DFT results

crystal & space group & system & theory & remark & result \\
\hline
pristine (0001) facet of α-phase Al$_{2}$O$_{3}$ & - & C atom (bonded to 3 H and C) of intact adsorbed EtSH, at a coverage of 0.73/nm² & r²SCAN on r²SCAN+rVV10 geometries & - & ground-state Bader charge of C 0.00 e; Q$_{Bader}$ of C (final state, incl. core-hole charge) -1.11 e; gain in QTAIM electron population of the adsorbate due to the core hole (exaggerates the charge transfer) 0.08 \\
O(2×2)/Ru(0001) surface with hcp-site O at 1/4 ML coverage & - & C atom (bonded to 3 H and C) of intact adsorbed EtCOOH, at a coverage of 0.99/nm² & r²SCAN on r²SCAN+rVV10 geometries & - & ground-state Bader charge of C 0.02 e \\
4H-SiC & P63mc & Al on Si's site next to interstitial O, 4H polytype, charge -1, on the Si site with 4 C at 1.88 to 1.89 Å & r²SCAN & - & QTAIM charge of a single C atom 3.2 Å away from the defect centre -2.75 e; 2-atom average of the Si net atomic charge (Bader) at 3.3 Å from the defect center 2.74 e; 2-atom average of the C net atomic charge (Bader) at 3.4 Å from the defect center -2.77 e; QTAIM charge of a single Si atom 3.9 Å away from the defect centre 2.74 e \\
non-crystalline SiO$_{2}$ carrying 4.1 OH per nm² of surface & - & C atom (in C3H8HfN; bonded to 2 H, N and C) of the adsorbed product of the step O-H* + (O)2Hf(NEtMe)2* → (O)3Hf(NEtMe)* + HNEtMe (earlier: Hf(NEtMe)4 binds at O-H and loses NEtMe as HNEtMe, then the grafted group loses NEtMe as HNEtMe to another O-H), at a coverage of 0.69/nm² & r²SCAN on r²SCAN+rVV10 geometries & one small patch, and a learned potential made the glass; the surface is metastable, as it has a lower form; the product may have lower forms & ground-state Bader charge of C 0.45 e; Q$_{Bader}$ of C (final state, incl. core-hole charge) -0.72 e; gain in QTAIM electron population of the adsorbate due to the core hole (exaggerates the charge transfer) 0.14 \\
amorphous Si$_{3}$N$_{4}$ surface with 4.3 NH$_{2}$ and 4.3 NH groups per nm² & - & C atom (in C4F5; bonded to 2 C and F; C-C 1.33 to 1.43 Å, C-F 1.37 Å) of reacted hexafluorobutadiene (split into C4F5 (on N) and F (on Si)), at a coverage of 0.86/nm² & r²SCAN on r²SCAN+rVV10 geometries & one small patch, and a learned potential made the glass; the surface is metastable, as it has a lower form; other products may be lower & ground-state Bader charge of C 0.76 e \\
bare Mo(110) surface & - & C atom (bonded to 2 H, N and C; one of 2 alike) of intact adsorbed SiMe3(NEt2), at a coverage of 0.89/nm² & r²SCAN on r²SCAN+rVV10 geometries & - & ground-state Bader charge of C 0.33 e; Q$_{Bader}$ of C (final state, incl. core-hole charge) -0.75 e; gain in QTAIM electron population of the adsorbate due to the core hole (exaggerates the charge transfer) 0.47 \\
hydroxyl-covered monoclinic HfO$_{2}$($\bar{1}$11) with OH densities of 2.3 nm⁻² (terminal) and 2.3 nm⁻² (bridging) & - & C atom (bonded to H and 2 C; one of 5 alike) of intact adsorbed benzaldehyde, at a coverage of 0.76/nm² & r²SCAN on r²SCAN+rVV10 geometries & - & ground-state Bader charge of C 0.02 e; Q$_{Bader}$ of C (final state, incl. core-hole charge) -1.23 e; gain in QTAIM electron population of the adsorbate due to the core hole (exaggerates the charge transfer) 0.12; range of initial-state C 1s core-level shifts among like atoms (max − min) 0.41 eV \\